| Formula | Symmetry | System | Method | Remark | Result | experiment |
|---|---|---|---|---|---|---|
| tetragonal SiS2 | I-42d, tetragonal | - | r²SCAN | - | enthalpy of formation -0.74 eV per atom | SiS2 (Ibam): formation enthalpy = -250.6 kJ/mol (298 K) |
| enargite Cu3AsS4 | - | V_As center, Δμ at the growth limit of lowest defect ΔHf | r2SCAN with HSE06 band edges | further charges may be stable | E_f(q = +1, EF = E_VBM) 1.03 eV; E_f(q = -1, EF = E_VBM) 2.62 eV; E_f(q = -2, EF = E_VBM) 3.82 eV; E_f(q = -3, EF = E_VBM) 4.86 eV | - |